Simulation summary

At the r2SCAN level, La2O2(CN2) (space group P-3m1) (at 300 K) shows a frequency below which heat is carried in 100 nm grains (50%) of 83 cm-1 and a frequency below which heat is carried in 100 nm grains (90%) of 159 cm-1.
At the r2SCAN level, Ca₃SrF₈ (space group Pm3̄m, #221) (300 K) shows a frequency below which heat is carried in 100 nm grains (50%) of 102 cm-1 and a frequency below which heat is carried in 100 nm grains (90%) of 264 cm-1.
At the r2SCAN level, Zr₅Si₄ (space group P4₁2₁2, #92) (300 K) shows a frequency below which heat is carried in 100 nm grains (50%) of 78 cm-1 and a frequency below which heat is carried in 100 nm grains (90%) of 115 cm-1.
At the r²SCAN+rVV10 level, Cs3Nb2Br9 (space group P63/mmc) (at 300 K) shows a frequency below which heat is carried in 100 nm grains (50%) of 25 cm-1 and a frequency below which heat is carried in 100 nm grains (90%) of 205 cm-1.
According to r²SCAN+U, MgNi4O8 (space group R-3m) (at 600 K) has a frequency below which heat is carried in 100 nm grains (50%) of 143 cm-1 and a frequency below which heat is carried in 100 nm grains (90%) of 337 cm-1.
At the r²SCAN+rVV10 level, Ba4SrS5 (space group Immm) (at 300 K) shows a frequency below which heat is carried in 100 nm grains (50%) of 60 cm-1 and a frequency below which heat is carried in 100 nm grains (90%) of 115 cm-1.
At the r²SCAN+U level, GdMnGe2O7 (space group Cmme) (at 300 K) shows a frequency below which heat is carried in 100 nm grains (50%) of 83 cm-1 and a frequency below which heat is carried in 100 nm grains (90%) of 298 cm-1.
According to r2SCAN, NaBeAs (space group P63/mmc) (at 600 K) has a frequency below which heat is carried in 100 nm grains (50%) of 106 cm-1 and a frequency below which heat is carried in 100 nm grains (90%) of 347 cm-1.